Simulation summary

Task: estimate the transition-state theory on optB88-vdW//r2SCAN+rVV10 result for the reaction O-H* + SiH2Cl2 → O-SiH2Cl* + HCl on amorphous Al2O3 with 7.2×10¹⁴ OH/cm² (1.11 nm² supercell, gas pressure 10 Pa) (remark: r2SCAN+rVV10 missed its lab check on sticking probabilities; a lower path may exist; an adduct forms first, over the path's highest saddle; includes a surface proton's move; one patch of a glass that a learned potential made; other bonds change too; the saddle covers only part of the step; the slab has a lower form).
Answer: common logarithm of the net per-site reaction rate in s⁻¹ at 150 °C, competition from other reactions ignored 3.9, common logarithm of the net per-site reaction rate in s⁻¹ at 250 °C, competition from other reactions ignored 3.2, common logarithm of the net per-site reaction rate in s⁻¹ at 350 °C, competition from other reactions ignored 2.6 and common logarithm of the net per-site reaction rate in s⁻¹ at 450 °C, competition from other reactions ignored 2.2

Task: estimate the rev-vdW-DF2//r2SCAN+rVV10 result for MoCl5 adsorbed on hydroxylated wurtzite ZnO(0001), with 5.6 bridging OH per nm² (1.08 nm² cell) (remark: not checked against measurements; includes a rearrangement of the surface; the polar slab has an unscreened field).
Answer: molecular adsorption energy, E(surface + molecule) − E(surface) − E(molecule) -4.34 eV

Q: What does r2SCAN+rVV10 give for the reaction C2H5O* → C2H5* + O* at a full inhibitor layer of ethanol (bound by EtOH → C2H5O* + ½ H2; 6.7 per nm²) on bare TiN(100) (1.78 nm² cell) (remark: this method missed its lab check on layers' densities and losses; the products may lie far above their lowest places)?
A: The E_rxn, adsorbed final state is 0.72 eV.

Task: estimate the transition-state theory on rev-vdW-DF2//r2SCAN+rVV10 result for the reaction Ru(tmm)(CO)3 → Ru(tmm)(CO)2* + CO* (Ru(tmm)(CO)3 = tricarbonyl(trimethylenemethane)ruthenium) at a full inhibitor layer of octylphosphonic acid (bound by OctPO3H2 → PC8H18O3* + ½ H2; 5.7 per nm²) on clean (0001) facet of Ru (1.57 nm² supercell, gas pressure 10 Pa) (remark: not checked against measurements; a surface atom is drawn up, over an unknown barrier; an inhibitor lifts off the surface, over an unknown barrier; from a constrained structure, not a true saddle; includes a rearrangement of the surface; other bonds change too; the final products' energy is unknown; the top may be a constrained point on the way into the layer; with estimated vibrations).
Answer: common logarithm of the net per-site reaction rate in s⁻¹ at 150 °C, competition from other reactions ignored -90.0, common logarithm of the net per-site reaction rate in s⁻¹ at 250 °C, competition from other reactions ignored -73.0 and common logarithm of the net per-site reaction rate in s⁻¹ at 350 °C, competition from other reactions ignored -61.5

Q: What does RPBE//r2SCAN+rVV10 give for the reaction HfCp(NMe2)3 → Hf(NMe2)3* + C5H5* (with further changes of bonds; HfCp(NMe2)3 = (cyclopentadienyl)tris(dimethylamido)hafnium) on bare NiSi(010) surface, indexed in Pnma with b as the shortest axis (1.13 nm² surface unit cell) (remark: not checked against measurements; other bonds change too; the slab has a lower form)?
A: The reaction energy to the adsorbed products, relative to the separated reactants is 0.52 eV.

Task: estimate the transition-state theory on HSE06-D3(BJ)//r2SCAN+rVV10 result for tetrakis(dimethylamido)hafnium adsorbed on a full inhibitor layer of octylphosphonic acid (bound by OctPO3H2 + OH* → PC8H18O3* + H2O; 4.1 per nm²), less one molecule per cell, on amorphous SiO2 with 4.1×10¹⁴ OH/cm² (1.45 nm² supercell, gas pressure 10 Pa) (remark: not checked against measurements; one patch of a glass that a learned potential made; the reference layer relaxed to a lower form; the slab has a lower form; with estimated vibrations).
Answer: log₁₀ of the equilibrium fractional surface coverage of the undissociated molecule at 250 °C, reactions excluded -8.2

Q: What does optB88-vdW//r2SCAN+rVV10 give for tetrakis(dimethylamido)hafnium adsorbed on a full inhibitor layer of (dimethylamino)trimethylsilane (bound by SiMe3(NMe2) → SiC3H9* + C2H6N*; 1.2 per nm²), less one molecule per cell, on O-precovered W(110) (θ = 0.5 ML, threefold hollows, 2×1 structure) (1.70 nm² surface unit cell) (remark: not checked against measurements)?
A: The molecular adsorption energy, E(surface + molecule) − E(surface) − E(molecule) is -2.67 eV.

Task: estimate the optB88-vdW//r2SCAN+rVV10 result for the reaction MoO2Cl2 → MoO2Cl2 (which only trades Cl with the surface, and is left with no bond to it) on Cu(100), with half a layer of Cl in fourfold hollows (c(2×2)) (1.01 nm² cell) (remark: r2SCAN+rVV10 missed its lab check on barriers; a higher saddle may lie on the way; the saddle may be that of another motion).
Answer: barrier height measured from the adsorbed state 0.65 eV and transition-state energy relative to the separated reactants 0.17 eV

Task: estimate the transition-state theory on rev-vdW-DF2//r2SCAN+rVV10 result for tetrakis(dimethylamido)hafnium adsorbed on a full inhibitor layer of phenylphosphonic acid (bound by PhPO3H2 + OH* → PC6H5O3* + H* + H2O; 3.3 per nm²), less one molecule per cell, on amorphous HfO2 with 6.7×10¹⁴ OH/cm² (1.19 nm² surface unit cell) (remark: not checked against measurements; one patch of a glass that a learned potential made; with estimated vibrations).
Answer: lg(k_des/s⁻¹), molecular desorption, T = 150 °C 11.6

Q: What does optB88-vdW//r2SCAN+rVV10 give for the reaction Ru(CO)3(tmm·H)* + H2 → RuH(CO)3* + tmm·H2 on Si(100)-(2×1), with one H on each dimer atom, carrying the product of Si-H* + Ru(tmm)(CO)3 → Si-Ru(CO)3(tmm·H)* (1.18 nm² surface unit cell) (remark: not checked against measurements; the precursor's own reaction is doubtful)?
A: The barrier height measured from the adsorbed state is 1.27 eV, the transition-state energy relative to the separated reactants is 1.22 eV, the reaction energy to the adsorbed products, relative to the separated reactants is -0.38 eV, the reaction energy from the separated reactants to the separated products is 0.73 eV and the product desorption energy is 1.11 eV.

Task: estimate the transition-state theory on optB88-vdW//r2SCAN+rVV10 result for the reaction O-H* + Ru(PhEt)(Et-chd) → O-Ru(Et-chd)(PhEt·H)* (Ru(PhEt)(Et-chd) = (1-ethyl-1,4-cyclohexadiene)(ethylbenzene)ruthenium) on Mo native oxide, modeled as a-MoO3 with 4.1 OH/nm² (1.46 nm² supercell, gas pressure 10 Pa) (remark: r2SCAN+rVV10 missed its lab check on sticking probabilities; a higher saddle may lie on the way; a lower path may exist; one patch of a glass that a learned potential made; with estimated vibrations).
Answer: log10 of the forward rate constant from the adsorbed state (s⁻¹) at 250 °C -3.1

Task: estimate the transition-state theory on rev-vdW-DF2//r2SCAN+rVV10 result for the reaction Ru(tmm)(CO)3 → Ru(tmm)(CO)2* + CO (Ru(tmm)(CO)3 = tricarbonyl(trimethylenemethane)ruthenium) at a full inhibitor layer of octylphosphonic acid (bound by OctPO3H2 + NH2* → PC8H18O3* + NH3; 4.3 per nm²), less one molecule per cell, on amorphous Si3N4 with 4.3 NH2 and 4.3 NH per nm² (1.16 nm² cell, gas at 10 Pa) (remark: not checked against measurements; a lower path may exist; a structure isn't fully relaxed; energies may be too low, as the slab itself rearranged; from a constrained structure, not a true saddle; its edge-sharing tetrahedra may be unusually reactive; one patch of a glass that a learned potential made; the reference layer relaxed to a lower form; the slab has a lower form; with estimated vibrations).
Answer: log10 of the forward rate constant from the adsorbed state (s⁻¹) at 250 °C -53.1